PET-OMAD-S (machine-learned potential) run on Sr2Pd5Cd5 in P-6m2 finished: shear modulus (Hill average) = 34.22 GPa, Young's modulus (Hill average) = 90.04 GPa, elastic constant C11 = 118.8 GPa, elastic constant C12 = 53.84 GPa, elastic constant C13 = 59.40 GPa, elastic constant C33 = 157.0 GPa
SevenNet-l3i5+D3(BJ) (machine-learned potential) run on Sn3GeSi2N8 in Pm, under biaxial strain of +1% in the (100) plane finished: energy relative to the unstrained cell = 1.372 meV/atom, mean in-plane stress, positive in tension = 1.576 GPa
DFT-LDA run on cubic sodium tetrathioantimonate finished: shear modulus (Hill average) = 11.48 GPa, Young's modulus (Hill average) = 30.59 GPa, elastic constant C11 = 53.92 GPa, elastic constant C12 = 18.45 GPa, elastic constant C44 = 8.52 GPa
MACE-MPA-0 (machine-learned potential) run on In8P3NAs4 in R3m finished: shear modulus (Hill average) = 23.59 GPa, Young's modulus (Hill average) = 62.59 GPa, elastic constant C11 = 98.31 GPa, elastic constant C12 = 43.53 GPa, elastic constant C13 = 37.91 GPa, elastic constant C33 = 105.4 GPa
DFT-LDA run on Cu2S (dicopper sulfide) in Pn-3m, under biaxial strain of -1.5% in the (001) plane finished: energy relative to the unstrained cell = -0.042 meV/atom, mean in-plane stress, positive in tension = 0.007 GPa
PET-OMat-S (machine-learned potential) run on TaNbV2N4 in Pmm2 finished: shear modulus (Hill average) = 223.7 GPa, Young's modulus (Hill average) = 547.4 GPa
GGA-PBEsol run on TaW in Cmmm, under biaxial strain of +2.4% in the (001) plane, other dimensions fixed finished: mean distance to the nearest neighbour = 2.790 Å, shortest distance from Ta to its first shell of neighbours = 2.790 Å, longest distance from Ta to its first shell of neighbours = 2.855 Å
GGA-PBEsol run on GeGa2Te4 in I-4m2, same cell size and shape as GeSc2Te4 (remark: without LO-TO splitting) finished: highest zone-center phonon = 163 cm⁻¹
GGA-PBE run on Ca2BiTaO6 in I4/m (remark: doubtful: it includes the strain energy of another functional's geometry) finished: formation energy = -2.4 eV per atom
LAK run on Mg3ZnO4 in Pm-3m finished: calculated band gap = 3.2 eV
DFT-LDA run on CoNi2Si6 in Immm, +3% biaxial strain in the (001) plane finished: volume = 13 Å³ per atom
GGA-PBE run on MgFeO3 in R-3 finished: density of states within about 0.2 eV of the Fermi level = 0.594 states/eV per atom, spin polarisation near the Fermi level = -100 %, largest spin moment on one atom = 1.701 μB
GGA-PBEsol run on HfZrC2 in P4/mmm finished: density of states within about 0.4 eV of the Fermi level = 0.154 states/eV per atom, energy relative to the R-3m order = 1.169 meV/atom
HSE run on Ta2W2MoS10, two-dimensional (2D) nanosheet (remark: doubtful: this k-mesh is coarse for a metal) finished: work function = 6.0 eV
MACE-MPA-0 (machine-learned potential) run on Ba2SrZr2SnO9 in P3m1, under biaxial strain of -2% in the (0001) plane finished: volume = 15 Å³ per atom
GGA-PBEsol run on Ag5LiF6 in P-3m1 (remark: doubtful: it includes the strain energy of another functional's geometry) finished: formation energy = -1.2 eV per atom